* Cl interstitial in amorphous In-Ga-O (In:Ga = 1:2), charge -1, as a chloride ion, with Cl bonded to Ga at 2.18 Å: r2SCAN meta-GGA (remark: a learned potential made the glass) ω$_{max}$ of the defect (harmonic, host fixed) 348 1/cm, Bader partial charge on that chlorine -0.64 e